| Crystal | Space group | System | Theory | Result |
|---|---|---|---|---|
| stannite Cu2HgGeS4 | I-42m, no. 121 | Na_{Ge} defect, 1 in every 4 substituted | DFT-r2SCAN | cell length a 5.486 angstrom; c 10.82 angstrom; doped-site bond distance d_avg, averaged over the 4 nearest neighbours 2.564 angstrom; relative change in mean atomic volume 2.292 % |
| TiAu2Al | Fm-3m, no. 225 | Cu_{Au} defect, 1 in every 16 substituted | DFT-r2SCAN | cell length a 6.392 angstrom; doped-site bond distance d_avg, averaged over the 8 nearest neighbours 2.762 angstrom; relative change in mean atomic volume -0.904 % |
| In2Ga3Al2N7 | Cm, no. 8 | - | DFT-r2SCAN | cell length a 10.81 angstrom; lattice constant b 3.244 angstrom; c 9.756 angstrom; β (conventional cell) 95.58 ° |
| Ba2HfOS3 | Immm, no. 71 | Br_{S} defect (next to 1 Hf), 1 in every 15 substituted | DFT-r2SCAN | cell length a 4.134 angstrom; lattice constant b 5.041 angstrom; c 16.36 angstrom; mean distance between the dopant and the closest atom 2.988 angstrom; relative change in mean atomic volume 0.443 % |
| BiSb2GaTe6 | P1, no. 1 | - | rVV10 | cell length a 4.375 angstrom; lattice constant b 7.551 angstrom; c 10.60 angstrom; ρ_calc 6.235 g/cm3; mean distance to the closest neighbouring atom 2.900 angstrom; mean interlayer d-spacing 10.39 angstrom |
| Ti2Sn | P63/mmc, no. 194 | Sb_{Sn} defect, x_Sb = 6.25% | DFT-r2SCAN | cell length a 4.731 angstrom; c 5.614 angstrom; doped-site bond distance d_avg, averaged over the 11 nearest neighbours 2.923 angstrom; relative change in mean atomic volume -0.062 % |
| GeSi8C | Cm, no. 8 | Sn_{Si} defect (site 5 of 8), x_Sn = 6.25% | DFT-r2SCAN | cell length a 19.52 angstrom; lattice constant b 3.737 angstrom; c 5.296 angstrom; doped-site bond distance d_avg, averaged over the 4 nearest neighbours 2.524 angstrom; relative change in mean atomic volume 3.098 % |
| PdNiGe | P4/nmm, no. 129 | Cr_{Ge} defect, 1 in every 8 substituted | DFT-r2SCAN | cell length a 3.599 angstrom; c 6.277 angstrom; doped-site bond distance d_avg, averaged over the 9 nearest neighbours 2.557 angstrom; relative change in mean atomic volume 0.392 % |
| stannite copper cadmium tin selenide | I-42m, no. 121 | Si_{Sn} defect, x_Si = 12.5% | DFT-r2SCAN | cell length a 5.836 angstrom; c 11.40 angstrom; doped-site bond distance d_avg, averaged over the 4 nearest neighbours 2.326 angstrom; relative change in mean atomic volume -1.119 % |
| Mg8Au3Sn2 | Cmmm | - | DFT-r2SCAN | cell length a 9.206 angstrom; lattice constant b 13.67 angstrom; c 4.601 angstrom; ρ_calc 5.865 g/cm3; mean distance to the closest neighbouring atom 2.818 angstrom; closest atom–atom distance 2.799 angstrom |
| Ti2Zn5Sn | Pbam, no. 55 | - | DFT-r2SCAN | cell length a 5.636 angstrom; lattice constant b 11.23 angstrom; c 3.934 angstrom |
| ZrTiTa2Si8 | C2, no. 5 | vanadium atom occupying a Ta lattice site, 1 in every 6 substituted | DFT-r2SCAN | cell length a 3.567 angstrom; lattice constant b 14.06 angstrom; c 7.183 angstrom; doped-site bond distance d_avg, averaged over the 10 nearest neighbours 2.656 angstrom; relative change in mean atomic volume -0.928 % |
| VSnPtSe6 | Cm, no. 8 | - | r²SCAN+D3(BJ) | cell length a 19.48 angstrom; lattice constant b 3.695 angstrom; c 5.612 angstrom; ρ_calc 6.893 g/cm3; mean distance to the closest neighbouring atom 2.537 angstrom; β (conventional cell) 90.84 ° |
| Ta2WMoSe8 | P3m1 | S substituting for Se (site 1 of 8), 1 in 24 | r²SCAN+D3(BJ) | cell length a 3.369 angstrom; c 25.89 angstrom; doped-site bond distance d_avg, averaged over the 3 nearest neighbours 2.448 angstrom; relative change in mean atomic volume -0.424 % |
| SrCa2O3 | P-3m1, no. 164 | Br_{O} defect (next to 3 Ca and 3 Sr), 1 in every 12 substituted | DFT-r2SCAN | cell length a 3.542 angstrom; c 8.749 angstrom; doped-site bond distance d_avg, averaged over the 6 nearest neighbours 2.743 angstrom; relative change in mean atomic volume 5.694 % |
| LiH3Se2O6 | P1, no. 1 | - | DFT-HSE06 | cell length a 5.489 angstrom; lattice constant b 6.196 angstrom; c 8.383 angstrom |